First-principles data

Within r2SCAN+rVV10, the reaction HBr(g) → Br(surface) + 1/2 H2(g) on Au(100) + 8.9 Br/nm² (adsorbed on the bare surface) (1.34 nm^2 surface supercell) (remark: this method missed its lab check; a rebuilt layer, which a real surface needn't reach) is found to have a ΔE_r averaged over coverage from 0 to this value of -0.59 eV.
Within r2SCAN with half a core hole, an O atom (neighbours Ga at 1.86 Å (which has 4 O), In at 2.09 Å (6 O), In at 2.15 Å (6 O); 3.41 Å from the defect) at an O vacancy (charge +2; the missing O was bonded to 3 In and 1 Ga; nearest metals In at 2.4 Å, In at 2.4 Å, In at 2.7 Å, Ga at 3.0 Å and Ga at 3.5 Å) in amorphous In-Ga oxide (In:Ga = 3:1) (remark: such values missed their lab check; a learned potential made the glass; includes a lasting rearrangement of the glass) is found to have an O K-edge absorption onset shift relative to the same atom without the defect of -0.33 eV and an O K-edge XAS spectral centroid relative to that of the same atom in the absence of the defect of 0.22 eV.
Within LC-ωPBE, a dangling bond of N3≡Ga• type near the SiO₂ interface with both polar faces of GaN (0.7 Å into the GaN from interface 1, the Ga face, (0001), of GaN against SiO2, total charge 0, reaction: among the atoms of Ga• + HCl, a step that breaks O-H and forms Ga-Cl) (remark: one path at one site in one model; an end point may not be fully relaxed; the end is hardly a minimum; the products have a lower arrangement; not checked against measurements) is found to have a reaction energy, ΔE of 1.00 eV.
Within rev-vdW-DF2, the band of the N-C stretch of CH3 bonded to N (mixed with the C-C stretch of CH3 bonded to C; 2 modes per cell) at the reacting site after the step O-H* + O-Hf(NEtMe)3* → (O)2Hf(NEtMe)2* + HNEtMe (earlier: Hf(NEtMe)4 binds at O-H and loses NEtMe as HNEtMe) on amorphous SiO₂ surface carrying 4.1 × 10¹⁴ OH/cm² (supercell cross-section 1.5 nm²) (remark: not checked against measurements; one small patch, and a learned potential made the glass; the product may have lower forms) is found to have an IR intensity per cell from the dynamic dipole normal to the surface of 140 km/mol.
AlMe3 adsorbed on chlorinated rutile TiO2(110), with 2.6 terminal Cl and 2.6 bridging Cl per nm² (undissociated, 0.87 molecules/nm²) was studied in RPBE-D3//r2SCAN+rVV10 (remark: not checked against measurements; depends on the slab's thickness; counts from the monomer, though the vapour can be largely dimers; at best metastable, as a reacted form is lower in r2SCAN+rVV10), where its E_slab+ads − E_slab − E_ads,free equals -0.99 eV.
the reaction CH3OH* + F* → CH3O* + HF* on Mo(321) was studied in harmonic transition-state theory on r2SCAN+rVV10//rev-vdW-DF2 (remark: the same calculation in rev-vdW-DF2 missed its lab check on barriers), where its log10 k_fwd (s⁻¹ per site, unit coverages) at 200 °C equals 5.0, its log10 k_fwd (s⁻¹ per site, unit coverages) at 300 °C equals 6.3, its log10 k_fwd (s⁻¹ per site, unit coverages) at 400 °C equals 7.3 and its log10 of the reverse rate coefficient in s⁻¹ per surface site at 300 °C, for unit coverages of the reacting species equals 9.5.
Within PBEsol on HSE06 geometries, a Ptᵢ center in β-silicon nitride (charge -1, spin 1/2, about C3h symmetry, nucleus: Pt with 9 N at 2.55 to 2.93 Å and 3 Si at 2.58 Å, part of the defect and with the most spin) (remark: this charge is never the stable one) is found to have a net spin within the atom's Voronoi cell of 0.354 electrons.
fluorine substituting for oxygen in amorphous gallium zinc oxide with Ga:Zn = 1:2 (charge -1, as a fluoride ion, with two electrons trapped near it, with F bonded to Zn at 2.02 Å, Zn at 2.05 Å, Zn at 2.29 Å) was studied in DFT (r2SCAN) (remark: a learned potential made the glass; in a larger cell the conduction band may take its electrons), where its highest harmonic wavenumber of the defect with the host atoms frozen equals 340 1/cm and its net Bader charge of that fluorine atom equals -0.80 e.
an adsorbed aluminum cluster of 4 atoms on clean MgO(100) (prior to any reaction with the substrate) was studied in r2SCAN+rVV10 (remark: this method missed its lab check), where its energy of the heaped or upright form less the flat-lying form equals 0.75 eV.
An F atom (in CF; bonded to C) of reacted CF2 (split into CF (on Ga and O) and F (on Ga and Zn)) on bare amorphous InGaZnO4 (coverage 0.86 per nm²) was studied in r2SCAN on r2SCAN+rVV10 geometries (remark: one small patch, and a learned potential made the glass; other products may be lower; less sure, as electrons probably drifted into a level that the hole pulls down), where its Bader atomic charge q(F) in the core-hole final state, hole charge counted equals 0.06 e and its number of electrons gained by the adsorbate on core-hole formation from Bader analysis, which overestimates the charge transfer equals 0.43.
Within DFT (r2SCAN), a Ga atom (bonded to 5 O; to 4 O without the defect; 2.93 Å from the defect) at interstitial H (charge -1; as a hydroxyl; nearest metals Ga at 2.3 Å, Ga at 2.5 Å, Ga at 2.6 Å, Ga at 2.9 Å and Ga at 3.2 Å) in amorphous Ga₂O₃ (remark: such values missed their lab check; a learned potential made the glass; metals trap two of the electrons, and in HSE06 such forms are almost never as stable as charge +1; includes a lasting rearrangement of the glass) is found to have a quadrupole interaction constant C_Q of the ⁷¹Ga nucleus of 11.8 MHz and an EFG tensor asymmetry of 0.83.
The reaction RuCpEt(CO)2 → Ru(C5H5)Et(CO)* + CO* (RuCpEt(CO)2 = dicarbonyl(cyclopentadienyl)(ethyl)ruthenium) at a full inhibitor layer of acetylacetone (enol) (bound by Hacac → C5H7O2* + ½ H2; 2.5 per nm²), less one molecule per cell, on bare Ru(0001) surface (simulation cell cross-section 1.57 nm²) was studied in r2SCAN+rVV10, where its shorter reacting Ru–C bond distance at the saddle point equals 2.02 angstrom, its longer forming-or-breaking Ru-C distance at the TS equals 2.31 angstrom and its Ru–Ru distance at the reaction center in the transition-state structure equals 2.78 angstrom.
Within ωB97M-V//ωB97X-D3(BJ), gaseous PH2(SH) (name: (sulfanyl)phosphine) is found to have an energy change on structural relaxation of the cation after vertical ionization of -0.81 eV.
Within r2SCAN+rVV10//rev-vdW-DF2, the reaction SiClN(CH3)2* → SiN(CH3)2* + Cl* on Ru/Si-terminated CsCl-type RuSi(110) (remark: not checked against measurements) is found to have an energy of reaction with all species adsorbed separately of 0.53 eV.
AlH(CH₃)Cl on the Al-terminated (100) surface of RuAl was studied in RPBE//rev-vdW-DF2 (remark: the same calculation in rev-vdW-DF2 missed its lab check), where its chemisorption or physisorption energy (negative if bound) equals -1.61 eV and its reaction energy to form it from solid aluminum and gaseous CH₄, HCl and H₂ equals -1.60 eV.
Within DFT (LDA), Ce-doped polar orthorhombic Hf₀.₅Zr₀.₅O₂ (Pca2₁) with Ce on 6.25% of cation sites ((001) layer biaxially strained by -2%, one Hf₁₅Zr₁₅Ce₂O₆₄ quasirandom cell, no configurational averaging) (remark: not checked against measurements) is found to have a mean static relative permittivity at constant strain of 22.8, an out-of-plane static relative permittivity of the film, strain-clamped of 24.5, an ε_∞ (mean) of 5.50, a static dielectric constant along the long a axis at fixed strain of 19.8, a static dielectric tensor component ε_22 at constant strain of 24.1 and an ε_cc(0) at fixed strain, c being the polar axis of 24.5.
Within CCSD(T)//ωB97X-D3(BJ), the gas-phase oxidative addition Ir(EtCp) + CH4 → IrH(EtCp)(CH3) (remark: the same calculation in ωB97M-V missed its lab check on transition metals' reaction enthalpies; strong spin-orbit coupling is left out) is found to have a heat of reaction ΔH at 298 K of -233.7 kJ/mol.
Within r2SCAN with HSE06 band edges + a polaron self-interaction correction, a C_Zr center in ferroelectric orthorhombic zirconia (under the most favourable growth conditions for the dopant, Δμ_C = -1.89 eV and Δμ_Zr = -8.99 eV relative to the elemental phases) (remark: not checked against measurements) is found to have an energy of formation for net charge +1 with the electron chemical potential at the VBM of 1.05 eV.
CH₂CH on CH₃C/Ir(111) at a precoverage of 3.9 CH₃C/nm² (cell cross-section 1.03 nm^2) was studied in r2SCAN+rVV10//rev-vdW-DF2 (remark: the same calculation in rev-vdW-DF2 missed its lab check on clean surfaces; an adsorbed state may be short-lived), where its change in adsorption energy relative to the clean surface (positive = weaker binding) equals 0.25 eV.
wurtzite-type AlN with lithium substituted on 4.17% and vanadium on 4.17% of the cation sites (cell and ions relaxed to zero stress, single Al₄₄Li₂V₂N₄₈ SQS cell) was studied in r2SCAN+rVV10 (remark: not checked against measurements), where its a-axis lattice parameter equals 3.115 angstrom and its c-axis length equals 4.969 angstrom.
Within hybrid DFT (HSE06), an O vacancy near the interface of amorphous HfO2 on amorphous InGaZnO4 (0.5 Å into the amorphous InGaZnO4 from interface 2, total charge +2, reaction: H in the O vacancy + H on a nearby anion → the vacancy + H2) (remark: one path at one site in one model; not checked against measurements) is found to have a reverse barrier of 0.23 eV.
Isopropoxodimethylaluminium adsorbed on a full inhibitor layer of (dimethylamino)trimethylsilane (bound by SiMe3(NMe2) + H* → SiC3H9* + C2H7N; 2.7 per nm²) on non-crystalline Al₂O₃ with 7.2 surface OH groups per square nanometer (surface cell area 1.11 nm², p = 10 Pa) was studied in transition-state theory on rev-vdW-DF2//r2SCAN+rVV10 (remark: not checked against measurements; one patch of a glass that a learned potential made; the slab has a lower form; with estimated vibrations), where its base-10 logarithm of the equilibrium fractional coverage of the intact adsorbate at 250 °C, without reactions equals -9.5.
Within PBEsol + dilute-defect thermodynamics, a Vac_Si center in titanium disilicide in Fddd (a < b < c axis setting) (remark: not checked against measurements) is found to have an effective energy of formation of the defect at low temperature, stoichiometric crystal of 2.71 eV.
Within r2SCAN+rVV10, Zn₀.₆₇Mg₀.₃₃O (wurtzite), Sc content 4.17% of cation sites, compensating cation vacancies 2.08% of cation sites (unstressed single-domain crystal, disorder represented by a single Zn₂₉Mg₁₆Sc₂O₄₈ quasirandom cell) (remark: this method missed its lab check; functionals disagree widely) is found to have a piezoelectric tensor component d33 of 25.5 pm/V and a d33,f (clamped film, along c) of 12.15 pm/V.